Simulation summary

C54-titanium disilicide, under biaxial strain of +1.6% in the (100) plane, other dimensions fixed / r2SCAN+rVV10 / calculated band gap 0.00 eV; vs experiment: unstrained TiSi2 (face-centred orthorhombic, Fddd): band gap = 0 eV (a metal, no gap)